Simulation summary

Crystal, Space group, Method, Energy of formation [eV per atom], experimental value
Cs15TlTa8I48, Cm, r2SCAN+rVV10, -1.10, -
Cu2SiS3, Cc, B3LYP, -0.58, -
BaAg2Ga, R-3m, r2SCAN meta-GGA, -0.27, -
gamma-Zn3(PO4)2, P21/c, r2SCAN+rVV10, -2.16, Zn3(PO4)2 (phase not stated): formation enthalpy -2.306 eV/atom (298 K)
Y4IrIn, F-43m, r2SCAN meta-GGA, -0.65, -
PtGe7Te16, I-4, r2SCAN+rVV10, 0.00, -
ordered Mg0.2Hg0.8O, I-4m2, r2SCAN+rVV10, -0.77, -
MnZn5, P-62m, r2SCAN meta-GGA, -0.04, -
Ag2BeSiSe4, Pc, r2SCAN meta-GGA, -0.48, -
Bi2ZnO4, C2/m, r2SCAN+rVV10, -1.38, -
BaInP, Pnma, r2SCAN meta-GGA, -0.96, -
Nb4Zn2C, Fd-3m, r2SCAN meta-GGA, -0.29, -